First-principles data

DFT-HSE06 run on c-Si, Mo at a substitutional site (MoSi), charge -1, spin 1/2, about D2d symmetry, nucleus: Mo with 4 Si at 2.41 Å, part of the defect and with the most spin finished: Voronoi spin population of the atom = 1.011 electrons, net s-electron spin within the atom's projector augmented-wave sphere = 0.006 electrons, atomic p spin population ρ_p (PAW sphere) = -0.005 electrons, d-projected spin magnetization within the atom's PAW sphere = 0.763 electrons